DFT results

crystal	functional	remark	length of the breaking Ru-P bond in the transition state [angstrom]	absolute value of the transition-state imaginary frequency, frozen slab [cm^-1]	total net Bader charge of the adsorbed species in the TS geometry [e]	ZPE difference between transition state and initial state [eV]
RuH(PF<sub>2</sub>)(PF<sub>3</sub>)(a) → RuH(PF<sub>3</sub>)(a) + PF<sub>2</sub>(a) on the ruthenium (0001) surface	rev-vdW-DF2	the barrier may be too low, as DFT didn't follow the whole path; an earlier saddle may be higher	3.16	22	-0.34	-0.03